{"formula": "rhombohedral VFe4AlSi2", "sg": "R-3m", "case": "(10-10)-plane biaxial strain: -0.75%", "xc": "HISS", "calculated band gap [eV]": 1.7}